First-principles data

Calculations on interstitial B at the coincidence interface of Si-terminated CoSi2(111) with β-Si3N4(0001) (most stable site, one solute atom per 0.49 nm², matched at 4:1 surface cells, rotated by 0°, Si3N4 strained by -1.2% and -1.2%) with r2SCAN meta-GGA (remark: an idealized interface, with no sites tried inside the Si3N4) yield a shortest B-Si distance from the solute of 2.17 Å, a Bader charge of the B solute of -1.36 e and a Voronoi volume of the B solute of 12.0 Å³. Calculations on B substituting for Si at the metastable form of the coincidence interface of Si-terminated NiSi2(111) with O-terminated α-quartz SiO2(0001) (most stable site, one solute atom per 0.88 nm², matched at 7:4 surface cells, rotated by 19.1°, SiO2 strained by 2.4% and 2.4%) with r2SCAN meta-GGA (remark: an idealized interface, with no sites tried inside the SiO2; the partner has distorted; the clean interface may be only metastable) yield a shortest B-Si distance from the solute of 2.07 Å, a shortest B-Ni distance from the solute of 2.25 Å, a Bader charge of the B solute of -1.34 e and a Voronoi volume of the B solute of 12.8 Å³.